According to r²SCAN+rVV10, the band of the antisymmetric deformation of CH3 bonded to N (mixed with the antisymmetric deformation of CH3 bonded to Si; 4 modes per cell) at the reacting site after the step SiMe3(NMe2) → SiMe3* + NMe2* on bare MgO(100) (1.4 nm² cell) (remark: not checked against measurements; the product may have lower forms) has an infrared band strength per cell for out-of-plane polarisation of 3.5 km/mol.
At the LAK on r²SCAN geometries level, an O atom (bonded to 4 Zn; 3.08 Å from the defect) at an O vacancy with one H 2.2 Å away (charge -1; as H on metal; the missing O was bonded to 1 In and 3 Zn; the metals nearest to the vacant site are Zn at 1.6 Å, In at 1.9 Å, Zn at 2.1 Å, Zn at 2.2 Å and Zn at 3.2 Å) in amorphous indium-zinc oxide (1:3 In:Zn) (remark: such values missed their lab check; a learned potential made the glass; the structure isn't a minimum in HSE06; it may ionize in a larger cell; metals trap two of the electrons, and in HSE06 such forms are almost never as stable as charge +1) shows a ¹⁷O C_Q of 3.02 MHz.
According to RPBE, migration of the P interstitial in Ni [Fm-3m] (ferromagnetic, highest transition state on the 3D diffusion path, P with 6 Ni neighbors) has a partial charge on phosphorus from Bader analysis of 0.03 e, a P Bader volume of 11.2 Å3, a magnetic moment on the P atom of 0.00 Bohr magnetons and a change in total magnetic moment relative to the perfect crystal of -3.7 Bohr magnetons.
According to HSE06 on r²SCAN geometries, an O vacancy (charge +1; the missing O was bonded to 3 Ga and 1 Zn; nearest metals Ga at 1.7 Å, Ga at 1.9 Å, Ga at 2.3 Å, Zn at 2.4 Å and Ga at 3.1 Å) in amorphous gallium-zinc oxide (1:2 Ga:Zn) (remark: not checked against measurements; a learned potential made the glass; this form is never the stable one in HSE06) has a square root of the second central moment of the full EPR spectrum due to In, Ga and H hyperfine interactions of 35.9 mT, an overall ESR hyperfine broadening from In, Ga and H nuclei (standard deviation σ, single dominant nucleus excluded) of 16.2 mT and an unpaired-spin participation ratio relative to the cell size (about 160 atoms) of 0.062.
At the HSE level, Be on Ga's site next to Fe on Ga's site in beta-Ga2O3 [C2/m] (in its lowest form at each charge) (remark: the supercell may bias an open shell's anisotropy; not checked against measurements) shows a strain derivative of the defect formation energy, dE_f/dε, for biaxial tension in the (001) plane, q = -1, EF at the VBM of 84 meV/% and a formation energy change per unit tensile strain under [100] uniaxial stress, q = -1, EF at the valence band maximum of 3 meV/%.
At the HSE level, the complex formed by Ga on the Hf site and Ta on the Hf site in ordered Hf0.5Zr0.5O2 [Pc] (polar orthorhombic phase, Hf and Zr in alternate (001) planes, charge +1, spin 1/2, about C1 symmetry, nucleus: O with 1 Ga at 2.02 Å, 1 Zr at 2.35 Å and 1 Hf at 2.37 Å, with the most spin) (remark: a lower, rearranged state exists) shows an isotropic ¹⁷O HFCC of -49.2 MHz, an anisotropic part b of the ¹⁷O hyperfine interaction (A∥ = a_iso + 2b) of -122 MHz, a ¹⁷O quadrupole coupling constant of -13.0 MHz, a η_EFG of 0.34, a spin density integrated over the atom's Voronoi cell of 0.813 electrons and a PAW-sphere s spin population of the atom of 0.012 electrons.
According to r²SCAN, a free-standing (0001) nanofilm (thickness 1.3 nm) of TaN [P-6m2] (9 atomic layers, Ta-terminated on both sides, ordered N adlayer of 6.7 atoms/nm² on the top surface) has a N height above the topmost atom of the film of 1.04 angstrom and a shortest N–Ta adsorbate–substrate distance of 1.94 angstrom.
According to B3LYP-D4/C-PCM, the first TS in the Zr-O bond-breaking reaction of HF2⁻(aq) with the ZrO2 model cluster Zr(OH)3-OZr(OH)3 (1 further explicit water, etchant at 1 mol/L, a path on which the metal first binds the new group; at this point: Zr-F forms) has a length of the Zr–O bond to the leaving group of 1.972 angstrom, an imaginary frequency magnitude of 77 cm-1, a r(Zr–F, forming) of 3.167 angstrom and a forming bond–leaving group bond angle of 74 degrees.
According to rev-vdW-DF2, Ni(CH3C(O)CHC(CH2)O) adsorbed on Al-terminated NiAl(100) has a net Bader charge of the adsorbate of -4.62 e, a ΔΦ_ads at an area of 1.0 nm² per adsorbate of -0.33 eV and a wavenumber of the stiffest harmonic adsorbate mode of 3022 cm-1.
At the LAK on r²SCAN geometries level, an O atom (neighbours Ga at 1.86 Å (which has 4 O), Ga at 1.93 Å (3 O), Ga at 1.94 Å (5 O); 2.71 Å from the defect) at an O vacancy holding one H (charge 0; as H on metal; the missing O was bonded to 2 Ga and 1 Zn; nearest metals Ga at 1.6 Å, Zn at 2.1 Å, Ga at 2.8 Å, Ga at 3.1 Å and Ga at 3.2 Å) in amorphous gallium-zinc oxide (5:1 Ga:Zn) (remark: not checked against measurements; a learned potential made the glass; this form is never the stable one in HSE06) shows an A_iso(¹⁷O) of -104 MHz, a smallest-magnitude principal value of the ¹⁷O hyperfine tensor of -92.0 MHz, an intermediate-magnitude ¹⁷O A-tensor principal component of -92.0 MHz and a ¹⁷O hyperfine tensor eigenvalue of greatest magnitude of -128 MHz.
At the HSE06 on r²SCAN geometries level, an In atom (bonded to 6 O; 2.85 Å from the defect) at an O vacancy (charge +2; the missing O was bonded to 1 In and 2 Ga; nearest metals In at 2.3 Å, Ga at 2.3 Å, Ga at 2.4 Å, In at 2.9 Å and In at 3.4 Å) in amorphous multicomponent oxide with In, Ga and Zn cations in a mole ratio of 3:2:1 (remark: such values missed their lab check, which had only other elements; a learned potential made the glass; includes a lasting rearrangement of the glass) shows a C_Q(¹¹⁵In) of -221 MHz.
According to r²SCAN molecular dynamics, the Al primary knock-on atom (PKA) in AlAs [F-43m] (primary knock-on atom with 4 bonds to arsenic, 0 K simulation cell of 144 atoms, launched roughly 3° off [100] and 53° from head-on toward a bonded neighbor, launch line passing 1.8 Å from the arsenic atom 4.3 Å ahead) (remark: not checked against measurements) has a displacement threshold Td for residual damage of any type of 23.7 eV and an Ed (Frenkel defect, not necessarily of the primary knock-on atom) of 23.7 eV.
According to r²SCAN+rVV10, a polar Pca2_1 Hf0.5Zr0.5O2(001) slab between the Ti faces of two TiN(111) electrodes shorted together (N = 8 cation planes, ordered alloy, strained rock-salt TiN fitted to the film, atomically sharp single-domain model, polarization referenced to cubic fluorite, Nb replacing the electrode metal in the plane touching the top interface, polarization directed away from the top interface) (remark: not checked against measurements; the film became distorted at an interface) has an out-of-plane internal field E_int in the film (positive if parallel to the polarization) of -3.5 MV/cm.
At the r²SCAN level, an In atom (bonded to 6 O; 2.55 Å from the defect) at interstitial H (charge +1; as a hydroxyl; nearest metals In at 2.6 Å, In at 2.7 Å, In at 2.7 Å, Zn at 2.9 Å and Ga at 2.9 Å) in amorphous multicomponent oxide with In, Ga and Zn cations in a mole ratio of 5:1:6 (remark: such values missed their lab check, which had only other elements; a learned potential made the glass; includes a lasting rearrangement of the glass) shows a C_Q(¹¹⁵In) of 129 MHz and a quadrupolar asymmetry of 0.52.
According to PBEsol on HSE06 geometries, Mo on Al's site in wurtzite AlN [P63mc] (charge 0, spin 1/2, about Cs symmetry, nucleus: Al with 4 N at 1.87 to 1.91 Å, 3.3 Å from the atom with the most spin, mean of 2 alike) (remark: the ground state is unsure; the sign means little, as η is near 1) has a ²⁷Al nuclear quadrupole coupling constant (NQCC) of -2.87 MHz.
According to RPBE at r²SCAN's lattice, Ge on Y's site next to Si on Y's site in cubic Y2O3 [Ia-3] (charge -2, C1 symmetry) has an average Si–O bond length over 3 bonds to the defect Si of 1.695 angstrom.
According to CCSD(T)//ωB97X-D3(BJ), gaseous BMe2(NHtBu) (name: (tert-butylamino)dimethylborane) (remark: not checked against measurements) has an adiabatic ionization energy (AIE) of 8.71 eV.
At the r²SCAN on HSE06 geometries level, Cu on the Ge site in rutile GeO2 [P42/mnm] (charge +1, spin 2, about C2v symmetry, nucleus: O with 2 Ge at 1.83 to 1.87 Å and 1 Cu at 1.90 Å, 1.9 Å from the atom with the most spin, mean of 2 alike) (remark: not a gapped ground state in this method; in a test radical the isotropic part was over 25% off the all-electron value) shows an isotropic ¹⁷O HFCC of -17.5 MHz and an anisotropic part b of the ¹⁷O hyperfine interaction (A∥ = a_iso + 2b) of -6.11 MHz.
At the r²SCAN level, an O atom (bonded to 1 In and 3 Zn; 3.95 Å from the defect) at interstitial H (charge -1; as a hydroxyl; nearest metals Zn at 2.4 Å, Ga at 2.6 Å, Zn at 2.6 Å, Ga at 2.7 Å and Zn at 2.8 Å) in amorphous In-Ga-Zn oxide (In:Ga:Zn = 1:1:4) (remark: not checked against measurements; a learned potential made the glass; the structure isn't a minimum in HSE06; it may ionize in a larger cell; metals trap two of the electrons, and in HSE06 such forms are almost never as stable as charge +1; includes a lasting rearrangement of the glass; without the cell's charged background, about 0.2 eV higher per unit of positive charge; with the core hole its sign may differ) shows an O 1s XPS binding energy shift (initial-state approximation) referenced to the mean of all O sites in the defect-free film of 0.15 eV and an initial-state ΔBE(O 1s) vs. the same atom without the defect of -0.11 eV.
According to HSE06-D3(BJ)//r²SCAN+rVV10, the etch step (*N)2(*NH)Si(CH3) + H2O(g) → (*N)2(*NH)Si(OH) + CH4(g) (H2O replacing CH3) on β-phase Si3N4 (0001) surface functionalized with NH2 at 6.0 groups/nm² and NH at 6.0 groups/nm² (in-plane cell area of 1.50 nm²) (remark: the saddle may be that of another motion) has a calculated band gap of the thin slab at the transition state, including surface states of 3.04 eV.
At the r²SCAN+rVV10 with spin–orbit coupling level, P_Cl in free-standing monolayer BiOCl (remark: a shallow level, mostly set by the cell's size; depends on the cell's size; one charge is never the lowest in HSE06 (negative U); such values missed their lab check) shows a (2+/1+) double donor level above the valence band of 3.01 eV, a (2+/1+) double donor level below the conduction band of -0.16 eV and a vacuum-aligned ε(+2/+1) of -4.73 eV.
According to RPBE//rev-vdW-DF2, Al(CH3)3* + MoO2I2* → Al(CH3)3I* + MoO2I* on Mo(111) (remark: a bond is so stretched that an adsorbate may be little more than its pieces; the barrier may be far too high, as the path may not begin at the reactant's lowest pose; only an estimate, as no saddle converged; further bonds break past the saddle) has an Ea relative to separately adsorbed reactants of 3.20 eV.
According to r²SCAN+rVV10, Al(111) with Ag in a quarter of its top layer (remark: the added element's arrangement is assumed) has a work function φ of 4.1 eV.
According to HISS, H interstitial defect in amorphous InGaZnO4 (Δμ = 0 relative to ½H2, EF = CBM, sample 5 with 168 atoms) (remark: a learned potential made the glass; the activation energy is too high, to judge by measurements) has a ΔEf(min) + ΔEm(long-range) for charge state +1 of 0.62 eV.